Calculated properties

Task: estimate the DFT-r2SCAN result for TaRh in Pmma.
Answer: ρ_calc 14.99 g cm⁻³, E_hull (compound itself excluded from the hull) 54 meV atom⁻¹, cohesive energy 7.17 eV/atom and total density of states (TDOS) at E_F 0.79 per eV per atom

Task: estimate the DFT-r2SCAN result for ScRhZn in Cmcm.
Answer: ρ_calc 7.14 g cm⁻³, E_hull (compound itself excluded from the hull) 54 meV atom⁻¹, cohesive energy 4.39 eV/atom and total density of states (TDOS) at E_F 0.56 per eV per atom

Q: What does DFT-r2SCAN give for SrNi4Zn8 in I4/mmm?
A: The ρ_calc is 7.57 g cm⁻³, the E_hull (compound itself excluded from the hull) is 38 meV atom⁻¹, the cohesive energy is 2.68 eV/atom and the total density of states (TDOS) at E_F is 0.47 per eV per atom.

Task: estimate the DFT-r2SCAN result for Na2MgSiO4 in Pc.
Answer: ρ_calc 2.68 g cm⁻³, E_hull (compound itself excluded from the hull) -9 meV atom⁻¹ and cohesive energy 5.16 eV/atom

Q: What does DFT-r2SCAN give for Sc12Co5In in Immm?
A: The ρ_calc is 4.49 g cm⁻³, the E_hull (compound itself excluded from the hull) is 6 meV atom⁻¹, the cohesive energy is 4.37 eV/atom and the total density of states (TDOS) at E_F is 0.60 per eV per atom.

Q: What does r2SCAN+U give for Sr7Cu16GaO24 in P1?
A: The ρ_calc is 5.52 g cm⁻³ and the E_hull (compound itself excluded from the hull) is 82 meV atom⁻¹.

Task: estimate the r2SCAN+rVV10 result for Rb3AuSn4 in Pmmn.
Answer: ρ_calc 5.03 g cm⁻³, E_hull (compound itself excluded from the hull) -29 meV atom⁻¹ and cohesive energy 2.90 eV/atom

Task: estimate the DFT-r2SCAN result for Y36W5SeO72 in P-1.
Answer: ρ_calc 5.80 g cm⁻³, E_hull (compound itself excluded from the hull) 1 meV atom⁻¹ and cohesive energy 7.03 eV/atom

Q: What does r2SCAN+rVV10 give for BaAg5 in P6/mmm?
A: The ρ_calc is 8.46 g cm⁻³, the E_hull (compound itself excluded from the hull) is -10 meV atom⁻¹, the cohesive energy is 3.16 eV/atom and the total density of states (TDOS) at E_F is 0.57 per eV per atom.

Q: What does B3LYP give for Mg7Zn16AlAs16 in C2/m?
A: The ρ_calc is 5.04 g cm⁻³ and the E_hull (compound itself excluded from the hull) is 87 meV atom⁻¹.

Task: estimate the DFT-r2SCAN result for Ho2Ir2Zn in Immm.
Answer: ρ_calc 13.27 g cm⁻³, E_hull (compound itself excluded from the hull) -37 meV atom⁻¹ and total density of states (TDOS) at E_F 0.44 per eV per atom

Q: What does DFT-r2SCAN give for Nd3SbTe2 in Immm?
A: The ρ_calc is 6.91 g cm⁻³, the E_hull (compound itself excluded from the hull) is -3 meV atom⁻¹ and the total density of states (TDOS) at E_F is 0.48 per eV per atom.

Q: What does r2SCAN+rVV10 give for KPdGa2Ge in C2221?
A: The ρ_calc is 5.89 g cm⁻³, the E_hull (compound itself excluded from the hull) is 172 meV atom⁻¹, the cohesive energy is 3.37 eV/atom and the total density of states (TDOS) at E_F is 0.26 per eV per atom.

Q: What does r2SCAN+rVV10 give for Y2Rh2Zn in Immm?
A: The ρ_calc is 7.62 g cm⁻³, the E_hull (compound itself excluded from the hull) is -9 meV atom⁻¹, the cohesive energy is 5.20 eV/atom and the total density of states (TDOS) at E_F is 0.49 per eV per atom.

Q: What does DFT-r2SCAN give for scandium dioxide in C2/m?
A: The ρ_calc is 4.03 g cm⁻³ and the E_hull (compound itself excluded from the hull) is 72 meV atom⁻¹.

Task: estimate the DFT-r2SCAN result for Ti2As in I4/mmm.
Answer: ρ_calc 5.94 g cm⁻³, E_hull (compound itself excluded from the hull) 5 meV atom⁻¹, cohesive energy 5.01 eV/atom and total density of states (TDOS) at E_F 0.60 per eV per atom

Q: What does DFT-r2SCAN give for zincospiroffite (Zn2Te3O8)?
A: The ρ_calc is 5.55 g cm⁻³, the E_hull (compound itself excluded from the hull) is -16 meV atom⁻¹ and the cohesive energy is 3.77 eV/atom.

Q: What does r2SCAN+rVV10 give for MgGa2SiN4 in Pmn21?
A: The ρ_calc is 4.71 g cm⁻³, the E_hull (compound itself excluded from the hull) is 6 meV atom⁻¹ and the cohesive energy is 5.05 eV/atom.

Q: What does r2SCAN+rVV10 give for InGa3Se4 in P63mc?
A: The ρ_calc is 5.17 g cm⁻³, the E_hull (compound itself excluded from the hull) is 19 meV atom⁻¹ and the cohesive energy is 3.47 eV/atom.

Q: What does r2SCAN+U give for Fe8(AsO4)(PO4)7 in P1?
A: The ρ_calc is 2.71 g cm⁻³ and the E_hull (compound itself excluded from the hull) is 32 meV atom⁻¹.

Task: estimate the optB86b-vdW result for α-dibismuth tritelluride.
Answer: ρ_calc 7.66 g cm⁻³ and E_hull (compound itself excluded from the hull) -24 meV atom⁻¹
In experiments on it, the density is 7.7 g/cm³ (rhombohedral, 293 K).

Task: estimate the r2SCANh result for PbHg8Zn7O16 in C2/m.
Answer: ρ_calc 9.31 g cm⁻³ and E_hull (compound itself excluded from the hull) 90 meV atom⁻¹

Q: What does DFT-r2SCAN give for Zr2MoN2 in P4/nmm?
A: The ρ_calc is 7.88 g cm⁻³, the cohesive energy is 6.88 eV/atom and the total density of states (TDOS) at E_F is 0.216 per eV per atom.

Task: estimate the DFT-r2SCAN result for Ag3TiTe4 in P-43m.
Answer: ρ_calc 5.43 g cm⁻³, E_hull (compound itself excluded from the hull) 33 meV atom⁻¹, cohesive energy 3.13 eV/atom and total density of states (TDOS) at E_F 0.81 per eV per atom

Task: estimate the DFT-r2SCAN result for Sr4AuZn3 in Pmm2.
Answer: ρ_calc 5.00 g cm⁻³, E_hull (compound itself excluded from the hull) 5 meV atom⁻¹, cohesive energy 2.24 eV/atom and total density of states (TDOS) at E_F 0.75 per eV per atom

Q: What does DFT-r2SCAN give for W2BeB in Amm2?
A: The ρ_calc is 14.90 g cm⁻³, the E_hull (compound itself excluded from the hull) is -52 meV atom⁻¹, the cohesive energy is 6.86 eV/atom and the total density of states (TDOS) at E_F is 0.37 per eV per atom.

Q: What does DFT-r2SCAN give for La3Mg7In4 in Immm?
A: The ρ_calc is 4.67 g cm⁻³, the E_hull (compound itself excluded from the hull) is 35 meV atom⁻¹, the cohesive energy is 2.76 eV/atom and the total density of states (TDOS) at E_F is 0.42 per eV per atom.

Task: estimate the DFT-r2SCAN result for ScCoNiSn in F-43m.
Answer: ρ_calc 7.68 g cm⁻³, E_hull (compound itself excluded from the hull) 20 meV atom⁻¹, cohesive energy 4.61 eV/atom and total density of states (TDOS) at E_F 0.22 per eV per atom

Task: estimate the r2SCAN+rVV10 result for Y5Al3 in P63/mcm.
Answer: ρ_calc 4.00 g cm⁻³, E_hull (compound itself excluded from the hull) 44 meV atom⁻¹, cohesive energy 4.45 eV/atom and total density of states (TDOS) at E_F 0.96 per eV per atom

Q: What does r2SCAN+rVV10 give for Sc2NiSi2 in C2/m?
A: The ρ_calc is 4.25 g cm⁻³, the E_hull (compound itself excluded from the hull) is 3 meV atom⁻¹, the cohesive energy is 5.50 eV/atom and the total density of states (TDOS) at E_F is 0.42 per eV per atom.

Q: What does r2SCAN+rVV10 give for CuAuIn2Te2Se2 in C2?
A: The ρ_calc is 6.61 g cm⁻³, the E_hull (compound itself excluded from the hull) is 69 meV atom⁻¹ and the cohesive energy is 3.30 eV/atom.

Q: What does DFT-r2SCAN give for Cu2GaAlO4 in P-3m1?
A: The ρ_calc is 5.75 g cm⁻³, the E_hull (compound itself excluded from the hull) is 10 meV atom⁻¹ and the cohesive energy is 5.09 eV/atom.